DFT results

Calculations on the C_N defect (site 4 of 4) in alpha-trisilicon tetranitride (site fraction 1/16) with vdW-DF2 yield a total spin moment ms of the cell of 1 μ_B and a max. atomic spin moment ms of 0.734 μ_B.
With DFT-LDA, we obtain for the Fe_Ga defect in AlGaNP [P3m1, #156] (site fraction 1/9) (remark: doubtful: the moment doesn't fit the electron count, so bands are partly filled on this k-mesh) a total spin moment ms of the cell of 4.284 μ_B and a max. atomic spin moment ms of 3.208 μ_B.